Task: estimate the r²SCAN+rVV10 result for a bilayer of α-In2Se3 (fourfold side up) on α-In2Se3 (fourfold side down) with its upper layer shifted 5/12 of the cell's long diagonal from AbBcA AcBbA stacking (at -2% biaxial strain, sites lettered from the bottom, anions in capitals, AbBcA BaCcB is at 1/3) (remark: not checked against measurements; a layer's own planes slip at some shifts, so it may keep its form only by symmetry).
Answer: energy difference relative to the AbBcA BaCcB stacking configuration 9.62 meV per unit cell, spacing of the atomic planes bounding the van der Waals gap 3.171 Å and electrostatic potential offset between vacuum plateaus (top minus bottom) 16.3 mV